Task: estimate the SCAN result for a neutral Hf vacancy (V_Hf) in cubic Laves phase HfFe2 (24-atom cell).
Answer: N(E) within ~0.4 eV of E_F 0.695 states/eV per atom, near-E_F spin polarization -28.55 %, net spin magnetization integrated over the cell 29.03 μ_B and maximum site-projected spin moment 2.392 μ_B

Q: What does GFN1-xTB (tight binding) give for a neutral Si vacancy (V_Si) (site 2 of 4) in tetragonal CSi7 [P-4m2] (32-atom cell)?
A: The N(E) within ~0.4 eV of E_F is 0.276 states/eV per atom.

Task: estimate the DFT (r2SCAN) result for a neutral Al vacancy (V_Al) (site 2 of 3) in rhombohedral ZnAl6 [R-3m] (28-atom cell).
Answer: N(E) within ~0.4 eV of E_F 0.376 states/eV per atom

Task: estimate the DFT (PBEsol) result for a neutral Cr vacancy in Cr3Ge [Pm-3n] (32-atom cell).
Answer: N(E) within ~0.4 eV of E_F 0.766 states/eV per atom, near-E_F spin polarization 1.08 %, net spin magnetization integrated over the cell 0.732 μ_B and maximum site-projected spin moment 0.604 μ_B

Task: estimate the rev-vdW-DF2 result for a substitutional N impurity at the C site (N_C) (site 3 of 4) in trigonal Si2CGe [P3m1] (1 in 12).
Answer: N(E) within ~0.4 eV of E_F 0.175 states/eV per atom

Task: estimate the DFT (r2SCAN) result for a substitutional Sn impurity at the Zr site (Sn_Zr) in rhombohedral HfZrCN [R3m] (1 in 7).
Answer: N(E) within ~0.4 eV of E_F 0.238 states/eV per atom

Task: estimate the AM05 result for trigonal TiMo3C2N2 [P3m1].
Answer: N(E) within ~0.4 eV of E_F 0.456 states/eV per atom, near-E_F spin polarization -0.62 % and maximum site-projected spin moment 0.090 μ_B

Task: estimate the DFT (PBE) result for a neutral Ir-on-B antisite (next to 1 Cu, 4 Ir and 2 Pd) in Ir2PdCuB2 [Cc] (24-atom cell).
Answer: N(E) within ~0.4 eV of E_F 0.480 states/eV per atom

Task: estimate the DFT (LDA) result for a neutral N vacancy (V_N) in trigonal TaNbN [P3m1] (27-atom cell).
Answer: N(E) within ~0.4 eV of E_F 0.491 states/eV per atom

Task: estimate the DFT (PBE) result for Zr substituting for Hf in FeB-type HfSi [Pnma] (1 in 16).
Answer: N(E) within ~0.4 eV of E_F 0.287 states/eV per atom

Task: estimate the GFN1-xTB (tight binding) result for a substitutional B impurity at the Si site (B_Si) (next to 1 C) in rhombohedral CSi3 [R3m] (1 in 21).
Answer: N(E) within ~0.4 eV of E_F 0.146 states/eV per atom

Q: What does DFT (PBE) give for a substitutional P impurity at the C site (P_C) (7-fold site) in tongbaite (Cr3C2) (12.5% P)?
A: The N(E) within ~0.4 eV of E_F is 0.774 states/eV per atom.

Q: What does DFT (LDA) give for Bi substituting for Nb in WNbS2Se2 [P3m1] (1 in 4)?
A: The N(E) within ~0.4 eV of E_F is 0.275 states/eV per atom.

Q: What does DFT (r2SCAN) give for monoclinic PtNiGeSi [Pm]?
A: The N(E) within ~0.4 eV of E_F is 0.278 states/eV per atom.

Task: estimate the r²SCAN+rVV10 result for a substitutional Cl impurity at the S site (Cl_S) in rhodplumsite (Rh3Pb2S2) (1 in 8).
Answer: N(E) within ~0.4 eV of E_F 0.505 states/eV per atom

Q: What does DFT (PBEsol) give for a neutral Ni vacancy (V_Ni) in rhombohedral Co3NiSi4 [R3] (32-atom cell)?
A: The N(E) within ~0.4 eV of E_F is 0.347 states/eV per atom.

Q: What does DFT (r2SCAN) give for As substituting for Ge (next to 3 Hf and 1 Sn) in SnHfGe2 [R3m] (12.5% As)?
A: The N(E) within ~0.4 eV of E_F is 0.240 states/eV per atom.

Task: estimate the DFT (PBEsol) result for neutral interstitial H (H_i) in tetragonal La2BiO2 [I4/mmm] (25-atom cell).
Answer: N(E) within ~0.4 eV of E_F 0.132 states/eV per atom

Q: What does revTPSS give for a substitutional S impurity at the N site (S_N) (site 2 of 2) in trigonal B3N2P [P3m1] (1 in 8)?
A: The N(E) within ~0.4 eV of E_F is 0.091 states/eV per atom.

Q: What does DFT (PBEsol) give for a substitutional Ga impurity at the Mo site (Ga_Mo) in tetragonal KLaMoO4 [P4/nmm] (1 in 4)?
A: The N(E) within ~0.4 eV of E_F is 0.324 states/eV per atom, the near-E_F spin polarization is 52.72 %, the net spin magnetization integrated over the cell is 3.737 μ_B and the maximum site-projected spin moment is 0.539 μ_B.

Task: estimate the DFT (PBEsol) result for a neutral Hf vacancy (V_Hf) in hexagonal HfZrN2 [P-6m2] (36-atom cell).
Answer: N(E) within ~0.4 eV of E_F 0.264 states/eV per atom

Task: estimate the LAK result for a neutral Se vacancy (V_Se) (site 2 of 3) in trigonal ZrPtSe3Te [P3m1] (24-atom cell).
Answer: N(E) within ~0.4 eV of E_F 0.245 states/eV per atom

Q: What does DFT (r2SCAN) give for a neutral Ta-on-Hf antisite (Ta_Hf) in tetragonal HfTaNbC3 [I4mm] (30-atom cell)?
A: The N(E) within ~0.4 eV of E_F is 0.306 states/eV per atom.

Q: What does DFT (r2SCAN) give for B substituting for N (site 3 of 3) in HfZr4N5 [R-3m] (20% B)?
A: The N(E) within ~0.4 eV of E_F is 0.318 states/eV per atom.